{"compound": "V-Pt compound VPt3", "space_group": "P21/m, monoclinic", "method": "PBEsol", "DOS within ~0.4 eV of E_F [states/eV per atom]": 0.890}
{"compound": "Ir21AlCd2", "space_group": "Immm", "method": "r2SCAN", "volume [A^3/atom]": 14.5}
{"compound": "Al-W compound AlW4", "space_group": "I4/m, tetragonal", "method": "WC", "computed energy gap [eV]": 0.00}
{"compound": "molybdenum mononitride", "space_group": "P3m1, trigonal", "system": "cadmium substituting for molybdenum, 1 in every 18 substituted", "method": "PBEsol", "energy of substitution [eV]": 2.36}
{"compound": "Ti3CN2", "space_group": "P4/nmm, tetragonal", "method": "r2SCAN", "DOS within ~0.4 eV of E_F [states/eV per atom]": 0.338}
{"compound": "SnHfS2Te2", "space_group": "P3m1, trigonal", "system": "neutral vacancy on the tellurium sublattice (site 2 of 4), simulation box of 36 atoms", "method": "MS-B86bl", "DOS within ~0.4 eV of E_F [states/eV per atom]": 0.382}
{"compound": "MnOF2", "space_group": "P21/c", "system": "(010) surface, 7.4 Å film", "method": "r2SCAN", "EA [eV]": 5.92}
{"compound": "LiAlH4", "space_group": "I41/a", "system": "(001) surface, 13.0 Å film", "method": "HSEsol", "EA [eV]": 2.05}
{"compound": "PdCuAl2", "space_group": "Fm-3m", "system": "Au substituting for Pd, 1 in 8", "method": "rMS-RPBEl", "DOS within ~0.4 eV of E_F [states/eV per atom]": 0.204}
{"compound": "SrMg6La5", "space_group": "Immm", "system": "(001) surface, 8.4 Å film", "method": "r²SCAN+SOC", "remark": "doubtful: it includes the strain energy of another functional's geometry", "surface energy per unit area [J/m^2]": 0.84}
{"compound": "cadmium gallium hafnium oxide (CdGa2HfO6)", "space_group": "P-3m1, trigonal", "system": "(10-10) surface plane, film thickness 11.9 Å", "method": "HSEsol", "computed energy gap [eV]": 2.69}
{"compound": "fluorite neptunium dioxide", "method": "HSE06", "largest single-site spin moment (m_max) [μB]": 3.014}
{"compound": "Cs2PtCl2Br2", "space_group": "Pmm2", "method": "PBEsol", "G_Hill [GPa]": 6.18, "E_VRH [GPa]": 15.47, "polycrystalline Poisson's ratio ν (Hill average)": 0.253, "polycrystalline longitudinal sound velocity [km/s]": 2.081, "transverse sound velocity v_t of the polycrystalline aggregate [km/s]": 1.197, "θ_D^el [K]": 117.7}
{"compound": "Zr-Ti-Al compound ZrTi2Al5", "space_group": "C2/m, monoclinic", "system": "neutral vacancy on the zirconium sublattice, simulation box of 32 atoms", "method": "PBEsol+DMFT", "maximum PM-phase persistent d-shell moment [μB]": 0.295, "maximum equal-time d-shell moment [μB]": 1.664}
{"compound": "LaNa2SbTe3S", "space_group": "Pm, monoclinic", "method": "r²SCAN+D3(BJ)-ATM", "m_h* (harmonic average over directions) [m₀]": 0.480}
{"compound": "Li-Mg-In compound Li2MgIn", "space_group": "Fm-3m, cubic", "system": "(110) surface plane, film thickness 7.0 Å", "method": "rMS-RPBEl", "E_vac − E_F [eV]": 3.62}
{"compound": "Ta-V-Mo compound Ta3V2Mo3", "space_group": "Immm, orthorhombic", "method": "HSE06", "computed energy gap [eV]": 0.00}
{"compound": "CaV2O5", "space_group": "P21/m", "system": "Br substituting for O (next to 3 V), 1 in 20", "method": "r²SCAN+D3(BJ)-ATM", "total magnetic moment per cell [μB]": 1, "largest single-site spin moment (m_max) [μB]": 1.355}
{"compound": "Cr-Pd-Ga compound CrPd14Ga", "space_group": "P4/mmm, tetragonal", "system": "neutral chromium on the palladium site (site 2 of 5), 32-atom host supercell, chemical potentials taken from the elemental phases", "method": "r2SCAN", "formation enthalpy [eV]": -0.48}
{"compound": "GdCu", "system": "(110) film, about 12 Å thick", "method": "HSE06", "net spin moment [μB/atom]": 3.83}
{"compound": "half-Heusler PtTiGe", "method": "r2SCAN", "incompressibility [GPa]": 167}
{"compound": "HfNb6MoN8", "space_group": "Pmm2", "system": "V substituting for Nb (site 3 of 6), 1 in 12", "method": "HSE06", "energy of substitution [eV]": 0.44}
{"compound": "Zr2Hf4CO2", "space_group": "C2/m, monoclinic", "method": "vdW-DF2", "volume [A^3/atom]": 16.8}
{"compound": "Rh-Co-Ni-Al compound RhCoNi4Al6", "space_group": "Pmm2, orthorhombic", "system": "neutral vacancy on the nickel sublattice (site 4 of 4), simulation box of 24 atoms", "method": "r²SCAN+rVV10", "remark": "doubtful", "total magnetic moment per cell [μB]": 2.227}